We ran HSE06 on r2SCAN geometries on an O atom (bonded to 1 In, 1 Ga and 1 Zn; 2.96 Å from the defect) at an O vacancy holding one H (charge -1; as H on metal; the missing O was bonded to 2 In and 1 Zn; nearest metals In at 2.0 Å, In at 2.1 Å, Zn at 2.7 Å, Zn at 3.5 Å and In at 3.6 Å) in low-density non-crystalline InGaZnO4 (mass density 5.53 g/cm³) (remark: such values missed their lab check; a learned potential made the glass; it may ionize in a larger cell; metals trap two of the electrons, and in HSE06 such forms are almost never as stable as charge +1) and found that its ¹⁷O quadrupole coupling constant (C_Q) is 5.30 MHz.